As6BiNi8Sb in Fmm2
functional: PBE
N(E) within ~0.4 eV of EF: 0.608 states/eV per atom
ΔE_mix vs. Pmm2 Ni4As3Bi and Pmm2 Ni4As3Sb: -2.412 meV/atom